r2SCAN+SOC run on Sr2Mg4SnGe3 in C222, sodium at the strontium position, 1 of 6 replaced finished: density of states within about 0.4 eV of the Fermi level = 0.243 states/eV per atom
DFT (PBEsol) run on rhombohedral Po, neutral carbon in an interstitial position, 32-atom supercell, elemental reference states finished: defect formation energy = 5.17 eV
r2SCAN meta-GGA run on ScAl5N6 in P3m1 finished: theoretical widest gap near the Fermi level = 3.434 eV, theoretical gap between filled and empty levels = 3.434 eV
SG4 run on ordered Ta0.5Nb0.5W7 in Cmmm finished: density of states within about 0.4 eV of the Fermi level = 0.412 states/eV per atom
r2SCAN meta-GGA run on CoPt4Ni in P4/mmm, (110) slab, film 3.8 angstroms in thickness finished: density of states within about 0.2 eV of the Fermi level = 1.079 states/eV per atom, spin polarisation near the Fermi level = -43.24 %, largest spin moment on one atom = 2.349 μB
r2SCAN meta-GGA run on CuIn2S2Se2 in C2, arsenic at the selenium position, 1 of 10 replaced finished: density of states within about 0.4 eV of the Fermi level = 0.539 states/eV per atom
r2SCAN+D3(BJ) run on Zr3O2 in R-3c, (10-11) slab, film 11.5 angstroms in thickness finished: surface energy = 2.12 J/m²
HSE06 hybrid DFT run on layered perovskite Sr2RuO4 in I4/mmm, Sc substituting for Ru, 1 in 5 (remark: doubtful: the cells may be in different spin or electronic states, so their differences needn't come from the stated change) finished: substitution energy = -7.11 eV
DFT (PBEsol) run on MoPt3Pd3 in P6_3/m, (0001) slab, film 6.7 angstroms in thickness finished: work function = 5.35 eV
PET-OMat-S (machine-learned potential) run on Rb2TlBr3 in Immm finished: energy of formation = -1.58 eV per atom
MACE-MPA-0 (machine-learned potential) run on Co3Pt4Cu in P4/mmm, (110) slab, film 7.6 angstroms in thickness finished: surface energy = 1.96 J/m²
DFT (PBEsol) run on ZnIn5Ga4 in C2/m (remark: doubtful) finished: density of states within about 0.2 eV of the Fermi level = 0.389 states/eV per atom
r2SCAN meta-GGA run on Na2CoSnO4 in P2/m finished: largest spin moment on one atom = 2.633 μB
HSE12 run on CuBiO3, (100) film, about 10 Å thick (on the ordered crystal's own axes), with P for the outermost Bi finished: net moment = 0.13 μB per atom
MACE-MPA-0+D3(BJ) (machine-learned potential) run on Bi2Si3O9 in P6_3/m finished: energy of formation = -2.49 eV per atom
DFT (PBEsol) run on MgFe2 in P63/mmc, (10-10) surface, 12.4 Å film finished: surface energy = 1.75 J/m²
HSE06 hybrid DFT run on Y3Cu2Ga9 in C2/m, tin at the gallium position (6-fold site), 1 of 18 replaced finished: substitution energy = 0.52 eV
vdW-DF2 run on La4RuAu in C2/c, (010) slab, film 12.7 angstroms in thickness finished: work function = 2.19 eV
HSE06 hybrid DFT run on YFe2BSi in I4mm, (100) slab, film 5.6 angstroms in thickness finished: density of states within about 0.2 eV of the Fermi level = 0.293 states/eV per atom, largest spin moment on one atom = 2.790 μB
DFT (PBEsol) run on δ-HfN, nickel at the hafnium position, 1 of 16 replaced finished: substitution energy = 3.46 eV
PET-OMat-S (machine-learned potential) run on Zr4InSiC2 in P-6m2 finished: lowest optical phonon at the zone centre (negative if imaginary) = 64.77 cm⁻¹
DFT (PBEsol) run on W5Mo2 in R-3m, neutral tungsten-on-molybdenum antisite, 28-atom supercell finished: density of states within about 0.4 eV of the Fermi level = 0.523 states/eV per atom
DFT (PBEsol) run on Tl2VCl5F in I4mm finished: largest spin moment on one atom = 0.958 μB
r2SCAN+D3(BJ) run on Nb2IrS6 in C2/m finished: theoretical band gap = 0.00 eV
r2SCAN meta-GGA run on Mg6TiO8 in Fm-3m, Na substituting for Mg, 1 in 24 finished: net spin moment of the cell = 0.999 μB, largest spin moment on one atom = 0.079 μB
DFT-LDA run on Mo2Zn in P-3m1 (remark: doubtful: it includes the strain energy of another functional's geometry) finished: energy of formation = 0.09 eV per atom
DFT (PBEsol) run on FeIn2S4 in I-42m finished: lattice constant a = 5.569 Å, lattice constant c = 10.71 Å, density = 4.135 g/cm³, mean distance to the nearest neighbour = 2.326 Å, shortest distance between two atoms = 2.262 Å [measured: FeIn2S4 (spinel, Fd-3m): density = 4.49 g/cm³ (298 K)]
rSCAN run on ordered Ge0.6Si0.4 in I4_1/amd, neutral missing germanium atom (next to 2 Ge and 2 Si), 30-atom cell, Si-rich growth conditions (remark: doubtful: it includes the strain energy of another functional's geometry) finished: defect formation energy = 3.05 eV
EAM (force field) run on TiCu2Al in P6_3/mmc finished: elastic constant C44 = 18.60 GPa, Poisson's ratio (Hill average) = 0.388, longitudinal speed of sound in a polycrystal = 4.364 km/s, transverse speed of sound in a polycrystal = 1.869 km/s, elastic Debye temperature = 252.3 K
r2SCAN meta-GGA run on ordered Hf0.25Ti0.75Ge in Pmmm, neutral hafnium-on-titanium antisite (next to 8 Ge and 4 Ti), 32-atom supercell finished: density of states within about 0.4 eV of the Fermi level = 0.469 states/eV per atom
PET-OMAD-S (machine-learned potential) run on LaAgCu in C2/m (remark: without LO-TO splitting) finished: top optical phonon = 219 cm⁻¹
MACE-MPA-0 (machine-learned potential) run on Mg2CuNiGe2 in Ibam finished: volume = 16.4 Å³ per atom